| Compound | System | Theory | Remark | Ground-state intrinsic atomic orbital (IAO) charge on the oxygen atom [e] |
|---|---|---|---|---|
| model 2 of an amorphous SiO$_2$ film on amorphous InGaZnO$_4$ | O atom (bonded to 1 H at 1.01 Å, 1 Ga at 1.89 Å and 1 In at 2.19 Å; bonded to the added H; 4.7 Å into the amorphous InGaZnO4 from the interface) at Al on Ga's site with added H (charge +1; 6.3 Å into the amorphous InGaZnO4 from the interface) in a stack | HSE | one small model of the interface; includes a wider rearrangement of the stack | -0.74 |